Computed values

Calculations on quicklime (P63mc, hexagonal) with r2SCAN+rVV10 yield a lowest optical phonon frequency at Γ (imaginary shown as negative) of 100.6 cm-1.

Calculations on Sc2O2Se (P-3m1) with MS-PBEl yield an electron band mass of 0.78 m₀.

Calculations on GaHgCdAgTe4 (I-4, tetragonal) with r2SCAN yield a ρ of 6.296 g/cm^3, a mean nearest-neighbour (NN) spacing of 2.713 angstrom, a unit-cell edge length a of 6.461 angstrom, a lattice constant c of 12.65 angstrom, a mean interatomic distance between cadmium and its 4 nearest neighbouring atoms of 2.832 angstrom and a mean interatomic distance between mercury and its 4 nearest neighbouring atoms of 2.840 angstrom.

Calculations on Ti2N2O (C2/m) with vdW-DF-cx (remark: doubtful: it includes the strain energy of another functional's geometry) yield a formation energy from the elements of -2.1 eV per atom.

Calculations on SnSiS2Se2 (C2, monoclinic) (lattice parameters set to GeSiS2Se2 values) with DD-PBE0 yield a calculated direct gap Eg,dir of 2.850 eV.

Calculations on ZnMnBaF6 (P312, trigonal) with r2SCAN yield a magnetic moment of 0.6 μB per atom.

With HSE06, we obtain for SrBaTe2 (R-3m, rhombohedral) (under uniaxial strain of +3% in the [11-20] direction, other dimensions fixed) a calculated bandgap of 2.4 eV.

Calculations on HgRbCsF6 (P3m1, trigonal) with r2SCAN yield a lowest optical phonon frequency at Γ (imaginary shown as negative) of -111.1 cm-1.

With MACE-MPA-0 (machine-learned potential), we obtain for CdPb4S3Se2 (I4mm, tetragonal) a mean atomic volume of 27 Å³/atom.

With PBEsol, we obtain for HfMnF6 (R-3, rhombohedral) a lowest optical phonon frequency at Γ (imaginary shown as negative) of 21.71 cm-1.

With MACE-MPA-0 (machine-learned potential), we obtain for SnPdLa (P-6m2, hexagonal) (remark: without LO-TO splitting) an ω_max(Γ) of 143 cm-1.

Calculations on CdZn2HgSeTe3 (Cm) (+1% biaxial strain in the (001) plane) with sX-LDA yield a calculated bandgap of 0.9 eV.

With optB88-vdW, we obtain for CaBaAs2 (P-6m2, hexagonal) (ε_[1-100] = -2%, uniaxial) an elastic strain energy of 2.162 meV per atom and a uniaxial stress σ (positive in tension) of -1.074 GPa.

Calculations on GaAlSb2O8 (P2, monoclinic) with r2SCAN yield a lowest optical phonon frequency at Γ (imaginary shown as negative) of 176.5 cm-1, a mean high-frequency relative permittivity of 3.953 and a direction-averaged n(0) of 1.988.

Calculations on Ir3Ru2NiSc6 (C2/m, monoclinic) with vdW-DF3-opt2 yield a density of states within about 0.4 eV of the Fermi energy of 0.361 states/eV per atom.

Calculations on Sn4SiGe3 (R3m) with r2SCAN+SOC yield a formation energy from the elements of 0.1 eV per atom.